{"formula": "MgNiGe", "sg": "Pnma", "xc": "r2SCAN", "remark": "not checked against measurements", "percentage Mg s character of the projected density of states at the Fermi level [%]": 5, "Mg-p fraction of the projected DOS at the Fermi energy [%]": 3, "percentage Ni s character of the projected density of states at the Fermi level [%]": 2, "Ni-p fraction of the projected DOS at the Fermi energy [%]": 4, "PDOS_Ni-d(EF)/ΣPDOS(EF) [%]": 44, "percentage Ge s character of the projected density of states at the Fermi level [%]": 3}
{"formula": "LiNi2Sn", "sg": "Fm-3m", "xc": "r2SCAN", "remark": "not checked against measurements; the lattice has imaginary phonons at 295 K in one or more functionals", "percentage Li s character of the projected density of states at the Fermi level [%]": 1, "Li-p fraction of the projected DOS at the Fermi energy [%]": 1, "percentage Ni s character of the projected density of states at the Fermi level [%]": 6, "Ni-p fraction of the projected DOS at the Fermi energy [%]": 3, "PDOS_Ni-d(EF)/ΣPDOS(EF) [%]": 68, "percentage Sn s character of the projected density of states at the Fermi level [%]": 2}
{"formula": "Al5Mo", "sg": "R-3c", "xc": "r2SCAN", "remark": "not checked against measurements", "percentage Al s character of the projected density of states at the Fermi level [%]": 10, "Al-p fraction of the projected DOS at the Fermi energy [%]": 44, "PDOS_Al-d(EF)/ΣPDOS(EF) [%]": 4, "percentage Mo s character of the projected density of states at the Fermi level [%]": 1, "Mo-p fraction of the projected DOS at the Fermi energy [%]": 1, "PDOS_Mo-d(EF)/ΣPDOS(EF) [%]": 41}
{"formula": "CaCu5-type LaCu5", "sg": "P6/mmm", "xc": "r2SCAN", "remark": "not checked against measurements", "percentage La s character of the projected density of states at the Fermi level [%]": 3, "La-p fraction of the projected DOS at the Fermi energy [%]": 1, "PDOS_La-d(EF)/ΣPDOS(EF) [%]": 34, "relative contribution of La f states to the PDOS at EF [%]": 2, "percentage Cu s character of the projected density of states at the Fermi level [%]": 21, "Cu-p fraction of the projected DOS at the Fermi energy [%]": 13}